Simulation summary

HSE06 gives the Y_{Zr}-La_{Zr} complex in monoclinic ordered Hf0.5Zr0.5O2 [No. 7] (ordered alloy) (remark: the host may rearrange around La_Zr–Y_Zr(+2); the host may rearrange around La_Zr(+2); the host may rearrange around Y_Zr(+1)) an E_bind (Fermi level at the host's own trapped hole's level, > 0 is attractive) of 0.73 eV.